Task: estimate the rev-vdW-DF2 result for the band of the antisymmetric Si-O stretch of O bonded to two Si (one mode per cell) at the reacting site after the step SiMe3(NMe2) → SiMe3* + NMe2* on bare α-quartz SiO2(0001), closed by siloxane bridges (1.4 nm² cell) (remark: the product may have lower forms).
Answer: mean bond length ⟨r⟩ of the stretching bonds 1.620 Å

Task: estimate the PBEsol result for the band of the O-H stretch of hydrogen-bonded OH bonded to Hf and In (one mode per cell) at the reacting site after the step O-H* + InMe3 → O-InMe2* + CH4 on hydroxylated monoclinic HfO2(-111), with 2.3 terminal OH and 2.3 bridging OH per nm² (1.3 nm² cell) (remark: another conformer than in r2SCAN+rVV10; the product may have lower forms).
Answer: mean bond length ⟨r⟩ of the stretching bonds 0.980 Å

Q: What does r2SCAN+rVV10 give for the band of the N-H stretch of weakly hydrogen-bonded NH bonded to two Si (3 modes per cell) at the reacting site before the step N-H* + HfCl4 → N-HfCl3* + HCl on β-Si₃N₄(0001) with 6.0 NH₂/nm² and 6.0 NH/nm² (computational cell 1.5 nm² in area)?
A: The mean bond length ⟨r⟩ of the stretching bonds is 1.021 Å, the k∥ (Cartesian, interatomic, along the bond) is 38.1 eV/Å² and the H···N hydrogen-bond length is 2.24 Å.

Q: What does rev-vdW-DF2 give for the band of the symmetric Si-C stretch of CH bonded to three Si (mixed with the Si-P stretch of PH2 bonded to Si; one mode per cell) at the reacting site after the step PH3(g) → PH2* + H* (at the two atoms of one dimer (bare Si and bare C)) on (2×1) reconstruction of clean Si(001) (computational cell 2.4 nm² in area) (remark: the product may have lower forms)?
A: The mean bond length ⟨r⟩ of the stretching bonds is 1.966 Å.